Computed values

| Formula | Space group | Case | Method | Remark | Result |
|---|---|---|---|---|---|
| AgHgS | C2/m, monoclinic | - | r2SCAN | - | rigidity modulus 6 GPa; elastic modulus (E) 17 GPa |
| ordered Hf0.75Zr0.25O2 | I-42m, tetragonal | (001) facet | r2SCAN | - | surface formation energy 1.40 J/m^2 |
| V3Re | Fm-3m, cubic | (111) facet | r2SCAN | - | surface formation energy 3.14 J/m^2 |
| wurtzite MgTe | - | - | r2SCAN+rVV10 | - | direction-averaged CLTE at 300 K (full QHA with r2SCAN) 5.3 ppm/°C; degree of cancellation of the positive thermal expansivity contribution by negative-γ phonon modes at T = 300 K (r2SCAN meta-GGA) 45 %; adiabatic barocaloric coefficient dT/dp at 300 K from r2SCAN with van der Waals corrections 3.98 K/GPa |
| Sc6As5Se | C2/m, monoclinic | - | r2SCAN | - | ρ(300 K) 16.2 μΩ-cm |
| Mg2Ge3O8 | P4332, cubic | - | HSE06 | - | theoretical direct gap E_g^dir 5.40 eV |
| AgCd2AlSe4 | I-42m, tetragonal | - | HSE06 | - | magnetic moment 0.00 μB/atom |
| KLaTe2 | R-3m, rhombohedral | - | HSE06 | - | theoretical VBM–CBM gap 2.25 eV |
| Zn2Ge2AsP3 | C2, monoclinic | - | derived from AMSET without the carriers' screening of phonons (r2SCAN's bands fitted to HSE06's, with spin-orbit coupling), and from the phonons' Boltzmann equation (r2SCAN) | - | zT_max (n-type, 300 K, calculated κ_lat) 0.0511 |
| weberite-type Na2Te2O7 | - | (121) facet | r2SCAN | may be polar | surface formation energy 1.15 J/m^2 |
| PrSmTe3 | Pnma, orthorhombic | - | HSE06 | 4f levels left out | theoretical VBM–CBM gap 0.49 eV |
| Na2CrF4 | P21/c, monoclinic | double counting: following, kelvin: 600 | r2SCAN+DMFT at 600 K | - | percentage of magnetic-ion-derived states at the poorer edge of the DMFT gap E_g, reported as 0 if E_g is zero or set by a wide band 87 % |
| CuNbO3 | C2/m, monoclinic | - | DD-r2SCANH with spin-orbit coupling | - | difference between the lowest direct and fundamental band gaps (E_dir − E_g) in DD-r2SCANH 0.04 eV |
| ScNi2Ge | Fm-3m, cubic | - | r2SCAN | - | formation energy per atom -0.54 eV atom⁻¹ |
| Al2Sn2S5 | Pna21 | - | r2SCAN | - | theoretical density 3.44 g/cm3; decomposition energy ΔE_d (compound minus competing phases) -9 meV/atom; E_coh per atom 4.09 eV atom⁻¹ |
| HfMoN | P4/nmm | - | r2SCAN, from the optical spectrum | - | plasma frequency ω_p of the free electrons 4.97 eV |